Computed values

According to r2SCAN+D4, Pt$_{2}$TeI$_{6}$ (P$\bar{1}$, triclinic) has a magnetization M of 0.00 μ_B/atom.
At the r²SCAN level, the Mg-Pd-Pb compound MgPd$_{2}$Pb (Fm$\bar{3}$m, cubic) shows a magnetization M of 0.00 μ_B/atom.
According to r²SCAN, Ga$_{2}$IrO$_{6}$ (gallium iridium oxide) (P4$_{2}$/mnm, tetragonal) has a magnetization M of 0.00 μ_B/atom.
At the GGA-PBE level, Cs$_{3}$Bi$_{2}$I$_{6}$Cl$_{3}$ (P$\bar{3}$m1, trigonal) shows a magnetization M of 0.00 μ_B/atom.
According to r²SCAN, the Ti-Ta-Ir compound Ti$_{2}$Ta$_{3}$Ir$_{3}$ (P6$_{3}$/mcm, hexagonal) has a magnetization M of 0.00 μ_B/atom.
According to r²SCAN, BaSr2Bi2 (P-3m1) has a magnetization M of 0.00 μ_B/atom.
At the r2SCAN+D4 level, Hg$_{5}$Al$_{2}$Br$_{8}$ (mercury aluminum bromide) (P$\bar{1}$, triclinic) shows a magnetization M of 0.00 μ_B/atom.
At the r²SCAN level, U$_{2}$MoOsC$_{4}$ (uranium molybdenum osmium carbide) (Pmn2$_{1}$, orthorhombic) shows a magnetization M of 0.28 μ_B/atom.
According to r2SCAN+rVV10, NaDyS$_{2}$ (sodium dysprosium sulfide) (R$\bar{3}$m, rhombohedral) (remark: 4f moments left out) has a magnetization M of 0.00 μ_B/atom.
According to HSEsol, Ba$_{2}$PI (R$\bar{3}$m, rhombohedral) has a magnetization M of 0.00 μ_B/atom.
At the r²SCAN level, Sc$_{2}$OsSi$_{2}$ (scandium osmium silicide) (C2/m, monoclinic) shows a magnetization M of 0.00 μ_B/atom.
At the GGA-PBE level, LiYAs2 (P4/nmm) shows a magnetization M of 0.00 μ_B/atom.